With HSE, we obtain for Pb_Ga in Ga2Si2O7 (P2_1/c, #14) (1 in every 8 substituted) a lattice constant a of 4.740 Å, a lattice constant b of 9.535 Å, a lattice constant c of 5.631 Å, a mean distance from the doped site to its 5 nearest neighbours of 2.252 Å and a change in volume per atom of 2.568 %.

With rMS-RPBEl, we obtain for V3Ni2 (I4/mmm) a density of states within about 0.2 eV of the Fermi level of 0.895 states/eV per atom.

With PET-OMAD-S (machine-learned potential), we obtain for the (311) surface of alpha-Sn (Fd-3m) (9.9 Å film, hydrogen-capped) a surface energy relative to the bulk and H2 molecules of 0.594 J/m².

With r²SCAN+D3(BJ), we obtain for the Zn3Sc4Si(10-10) surface (R-3m, #166) (thickness t = 4.0 Å) a density of states within about 0.2 eV of the Fermi level of 0.847 states/eV per atom.

With GGA-PBEsol, we obtain for a neutral S vacancy (next to 4 In) in MnSnIn4S8 (R3m) (28-atom cell) (remark: not the ground state) a density of states within about 0.4 eV of the Fermi level of 0.267 states/eV per atom, a spin polarisation near the Fermi level of -56.89 %, a net spin moment of the cell of 2.229 μB and a largest spin moment on one atom of 1.559 μB.

Calculations on Mo4NbTi (Cmmm, #65) with SG4 yield a density of states within about 0.2 eV of the Fermi level of 0.588 states/eV per atom.

Calculations on V_Cd (q = 0) (next to 3 Se and 1 Te) in ZnCd3Se2Te2 (R3m, #160) (32-atom simulation cell) with HSE yield a calculated widest gap near the Fermi level of 1.509 eV.

Calculations on Au substituting for Ag in HfPd6Ag (P4/mmm) (1 in 4) with HSE yield a density of states within about 0.4 eV of the Fermi level of 0.510 states/eV per atom.

Calculations on ZnRuLaSr3O8 (Amm2, #38) with GGA-PBEsol yield a volume of 14 Å³ per atom.

Calculations on Fe16ReCo15 (Fm-3m, #225) with r²SCAN+rVV10 yield a density of states within about 0.4 eV of the Fermi level of 0.472 states/eV per atom, a spin polarisation near the Fermi level of -37.10 % and a largest spin moment on one atom of 3.120 μB.

Calculations on MnCaCsCl6 (C2, #5) with GGA-PBEsol yield a lowest optical phonon at the zone centre (negative if imaginary) of 29.65 cm⁻¹.

With GGA-PBEsol, we obtain for the Zn2BeSeTe2(11-20) surface (P3m1, #156) (thickness t = 6.1 Å) a calculated band gap of 1.5 eV.